According to PBE, the (11-20) surface plane of rhombohedral C₂NbSi (R3m, No. 160) (8.0 Å film) has a work function Φ of 3.96 eV.

At the PBEsol level, the (100) surface of GaSb (I-4m2) (13.6 Å film) shows a work function Φ of 4.36 eV. In experiments on GaSb (F-43m), the work function is 4 eV (single crystal, (100) face, p-type).

According to PBE, an isolated sheet of ordered HfSnTe₁.₅S₀.₅Se₂ (remark: doubtful) has a work function Φ of 5.55 eV.

According to r2SCAN, the (11-20) surface of TaNb3N4 (P-6m2) (4.4 Å film) has a work function Φ of 4.11 eV.

According to PBEsol, the (010) surface of iridarsenite (IrAs2) (P21/c) (9.1 Å film) has a work function Φ of 4.95 eV.

According to PBEsol, the (11-20) surface plane of NiAs-type IrSn (4.0 Å film) has a work function Φ of 4.70 eV.

At the r2SCAN level, the (010) surface plane of orthorhombic ordered PdSi₀.₅Ge₀.₅ (Pmc2₁, No. 26) (6.2 Å film) shows a work function Φ of 4.32 eV.

At the revPBE level, the (10-10) surface plane of trigonal CdLa₂PbPd₄ (P-3m1, No. 164) (4.0 Å film) shows a work function Φ of 2.97 eV.

At the PBE level, the (100) surface of LiCuIn4 (I422) (6.7 Å film) shows a work function Φ of 3.96 eV.

According to PBE, the (101) surface of La2Ni2In (P4/mbm) (6.9 Å film) has a work function Φ of 2.96 eV.

According to PBE, the (110) surface plane of cubic vanadium nitride (VN) (F-43m, No. 216) (10.8 Å film) has a work function Φ of 4.62 eV. Experiment gives VN (Fm-3m) a work function of 3.56 eV.

At the PBE level, the (001) surface plane of NaCl-type indium monotelluride (18.5 Å film) shows a work function Φ of 4.24 eV.

At the PBE level, the (100) surface of AgCuIn4 (I422) (10.3 Å film) shows a work function Φ of 3.91 eV.

According to PBEsol, the (10-10) surface plane of trigonal MoN₂Ti (P-3m1, No. 164) (9.8 Å film) has a work function Φ of 4.27 eV.

At the PBE level, the (110) surface plane of tetragonal AgMn₂Ni (P4/mmm, No. 123) (8.1 Å film) shows a work function Φ of 4.26 eV.

According to r2SCAN, the (11-20) surface plane of trigonal C₂MoSi (P3m1, No. 156) (7.7 Å film) has a work function Φ of 4.60 eV.

At the r2SCAN level, the (010) surface of In2GaN2As (Imm2) (7.5 Å film) shows a work function Φ of 4.16 eV.

At the r2SCAN level, the (001) surface of NbWTi2O8 (Immm) (10.2 Å film) shows a work function Φ of 4.06 eV.

At the PBEsol level, the (100) surface plane of tetragonal AsCeGaNi₂ (I4mm, No. 107) (4.1 Å film) shows a work function Φ of 4.02 eV.

At the PBEsol level, the (0001) surface plane of corundum vanadium sesquioxide (R-3c, No. 167) (4.7 Å film) shows a work function Φ of 3.23 eV. Experimentally, V2O3 (R-3c) has a work function of 4.9 eV (photoemission spectroscopy).

At the PBE level, the (110) surface plane of cubic AgLiMg₂ (Fm-3m, No. 225) (7.1 Å film) shows a work function Φ of 3.76 eV.

At the PBE level, an isolated sheet of BiGeSbSe₄ (remark: doubtful) shows a work function Φ of 4.87 eV.

At the r2SCAN level, the (001) surface plane of γ′-AlCu₃ (9.0 Å film) shows a work function Φ of 4.58 eV.

At the PBEsol level, the (010) surface plane of orthorhombic C₃MoSi₂ (Imm2, No. 44) (4.8 Å film) shows a work function Φ of 5.35 eV.